compound  space group  case  method  remark  energy relative to the C2 order with 75% unlike pairs [meV/atom]
GeSiO4  P1  P1 order with 50% unlike pairs  optB86b-vdW  doubtful: it includes the strain energy of another functional's geometry  -16.33